1. Ag1 Cl6 Mn2 (#162): r²SCAN+U L* (CIELAB colour) 30, CIE a* 1, CIELAB b* -1, chroma in the CIE L*a*b* colour space 2
2. Al: r²SCAN spectral reflectance R(λ) at 450 nm 89 %, spectral reflectance R(λ) at 550 nm 89 %, spectral reflectance R(λ) at 633 nm 86 %, spectral reflectance R(λ) at 650 nm 84 %
3. Li4FeGeO6 (C2): r²SCAN+U Fe–O nearest-neighbor distance 1.86 angstrom, Ge–O nearest-neighbor distance 1.87 angstrom, Li–O nearest-neighbor distance 1.99 angstrom
4. Ac1 Cl6 In2 Rb1 (#146): r²SCAN+rVV10 effective mass of electrons in the (001) plane 1.9 m0, conduction-band effective mass along c 1.3 m0
5. S4 Sn1 Y2 (#12): r²SCAN+rVV10 shifted to the HSE06 gap calculated onset energy in excess of the band gap Eg 0.65 eV, E_onset (direct absorption, α = 10/μm) 2.63 eV, coefficient of direct absorption for 589 nm light 0.00 per μm, photovoltaic efficiency limit of a 0.5 μm film from direct optical transitions 12.4 %
6. BaMg2Pd2Ga2 (R-3m): r²SCAN per-atom electron population of the occupied Ga(4p) states 2.8, centroid of the occupied Ga 4p PDOS (EF = 0) -2.13 eV
7. N4 Np2 Ta1 U1 (#10): r²SCAN U spin moment magnitude (with SOC) 0.63 μ_B, net μ_spin (SOC) 7.05 μB per formula unit
8. Fe1 Ta1 Zr2 (#99): r²SCAN unscreened free-electron (Drude) plasma energy 3.68 eV, minimum Drude plasma frequency over polarization directions 3.10 eV, lowest plasmon energy 17.97 eV, Q_LSP (−ε′/ε″) at 633 nm 0.19, solar-weighted absorptance of an optically thick sample 36 %, VLT (10 nm film) 19 %
9. Ac1 K2 Np1 Se4 (#10): r²SCAN+rVV10 E_above_hull 9 meV/atom, cohesive energy (E_coh) 4.62 eV per atom, mass density 5.54 g/cc, ΔEf with SOC -1.914 eV per atom
10. Rh1 Sn1 (#62): r²SCAN DOS at EF with SOC 0.40 per eV per atom
11. Bi1 Ge1 O6 Rh1 (#163): r²SCAN electronic DOS at the Fermi energy 0.16 per eV per atom
12. Ba6 Hf1 S14 Zn6 (#140): r²SCAN+SOC valence-band spin splitting 0.00 meV, α (VB spin splitting) 0.00 eV Å, conduction band spin-splitting energy 0.00 meV, spin-splitting parameter α of the conduction band 0.00 eV Å
13. Al2 Cu1 Pd9 (#123): r²SCAN Fermi-level DOS projected onto Pd 4d orbitals (per eV per Pd atom) 0.94, Fermi-level DOS projected onto Cu 3d orbitals (per eV per Cu atom) 0.34, Fermi-level DOS projected onto Al 3p orbitals (per eV per Al atom) 0.16
14. Ag6 Cl12 Ir1 (#148): r²SCAN+rVV10 electronic DOS at the Fermi energy 0.49 per eV per atom
15. Sc7Al (Fm-3m): r²SCAN imaginary part of the interband dielectric function at 3 eV 9.7, imaginary part of the interband dielectric function at 5 eV 4.9
16. V3TeI4Cl3 (Cm): HSE calculated minimum direct energy gap 1.25 eV
17. Ag4 Al1 Y1 (#216): r²SCAN stiffness coefficient c11 135 GPa, stiffness coefficient c12 76.9 GPa, stiffness coefficient c44 47.1 GPa
18. Ac3 Cr2 Li1 O9 (#5): r²SCAN+U slope of Eg versus pressure -4.5 meV/GPa, calculated slope of Eg versus the natural logarithm of volume 0.72 eV, calculated dE_g^dir/d ln V 0.64 eV, d(log moment)/d(log volume) 0.30, bulk modulus 161 GPa
19. Co1 Gd1 Os1 Si2 (#119): r²SCAN Co–Si nearest-neighbor distance 2.33 angstrom, Os–Si nearest-neighbor distance 2.33 angstrom, Gd–Si nearest-neighbor distance 3.12 angstrom
20. Al2 As4 Ba2 Mg1 (#12): r²SCAN+SOC valence-band spin splitting 0.00 meV, α (VB spin splitting) 0.00 eV Å, conduction band spin-splitting energy 0.00 meV, spin-splitting parameter α of the conduction band 0.00 eV Å
21. Ca1 Co1 La1 (#164): r²SCAN cell volume per atom 32.3 Å3/atom
22. ScGeF7 (P21/m): r²SCAN cell volume per atom 12.2 Å3/atom
23. Ag2 Ba1 F6 Pd1 (#12): HSE calculated bandgap energy 3.29 eV
24. Ca1 Hf15 O31 (#1): r²SCAN effective mass of holes in a direction inclined at 13° to [110] 1.4 m0, effective mass of holes in a direction inclined at 13° to [1−10] 6.3 m0, hole effective mass at 2° from the normal to the ab plane 13 m0
25. C24H10Cr2F4O10P2 (#2): r²SCAN+rVV10 cell volume per atom 12.4 Å3/atom
26. As2 Ba1 Ca1 Mg1 (#36): r²SCAN+rVV10 slope of Eg versus pressure -57.0 meV/GPa, calculated slope of Eg versus the natural logarithm of volume 2.51 eV, calculated dE_g^dir/d ln V 2.39 eV, bulk modulus 44.0 GPa
27. KEuPSe4 (P21/m): r²SCAN+rVV10 mean net atomic charge of K from Bader analysis 0.83 e, mean net atomic charge of Eu from Bader analysis 1.50 e, mean net atomic charge of P from Bader analysis 0.53 e, mean net atomic charge of Se from Bader analysis -0.72 e
28. C3 Nb1 Ta2 (#71): r²SCAN spectral reflectance R(λ) at 450 nm 31 %, spectral reflectance R(λ) at 550 nm 52 %, spectral reflectance R(λ) at 633 nm 61 %, spectral reflectance R(λ) at 650 nm 64 %
29. Ag3 Ge1 In4 Sr2 (#115): r²SCAN ρλ product along the least favorable axis 31.5 ×10⁻¹⁶ Ω m²
30. Mg5 Si3 (#140): r²SCAN minimum Si–Si interatomic distance 2.34 angstrom, Mg–Si nearest-neighbor distance 2.67 angstrom
31. Ir7 Pt1 Rh2 (#2): r²SCAN imaginary part of the interband dielectric function at 0.5 eV 183, imaginary part of the interband dielectric function at 0.75 eV 88, imaginary part of the interband dielectric function at 1 eV 56, imaginary part of the interband dielectric function at 1.25 eV 45, imaginary part of the interband dielectric function at 1.5 eV 40, imaginary part of the interband dielectric function at 2 eV 34
32. Ni5 Pd4 (#139): r²SCAN cell volume per atom 12.7 Å3/atom